{"formula": "Au9Cu", "sg": "P2/m", "xc": "r2SCAN meta-GGA", "volume [Å³ per atom]": 17.0}